Simulation summary

tetragonal Co4ScLaB4 (space group No. 123); anisotropic Eliashberg theory in PBEsol; critical temperature within the anisotropic Migdal–Eliashberg formalism: 0.0 K
NaCa3N (space group P63/mmc); PBEsol; logarithmically averaged phonon energy ħω_log: 13.5 meV; λ⟨ω²⟩: 82 meV²
tetragonal TaCsO2F2 (space group No. 123); HSE06; calculated VBM–CBM gap: 3.47 eV
orthorhombic TlAg2Ra (space group No. 63); r²SCAN; volumetric mass density: 8.77 g/cm³; E_coh: 2.53 eV per atom; electronic density of states at the Fermi level N(EF): 0.481 per eV per atom